First-principles data

Within PBE, K2PdBi2 (space group Cmcm) is found to have a formation energy of -0.39 eV/atom.